First-principles data

Task: estimate the DFT-PBEsol result for the hafnium platinum indium antimonide Hf3Pt3In2Sb in Imm2.
Answer: formation energy from the elements -0.8 eV per atom

Q: What does r²SCAN+rVV10 give for AgHg2 in P63/mmc?
A: The formation energy from the elements is 0.0 eV per atom.

Task: estimate the DFT-r2SCAN result for Zr4Zn5Al9 in Cmmm.
Answer: formation energy from the elements -0.4 eV per atom

Q: What does DFT-r2SCAN give for YHf2ZrN5 in Cmcm?
A: The formation energy from the elements is -1.9 eV per atom.

Experiment gives MnSiO3 (rhodonite, P-1) a formation enthalpy of -1320.9 kJ/mol (298.15 K).
Q: What does r²SCAN+U give for pyroxmangite (manganese metasilicate) in P-1?
A: The formation energy from the elements is -2.7 eV per atom.

Task: estimate the DFT-PBEsol result for Y4Pt2N in Fd-3m.
Answer: formation energy from the elements -1.2 eV per atom

Q: What does DFT-r2SCAN give for HfTaCo5Ni in Immm?
A: The formation energy from the elements is -0.1 eV per atom.

Task: estimate the DFT-PBEsol result for BaTm63 in Fm-3m.
Answer: formation energy from the elements 0.0 eV per atom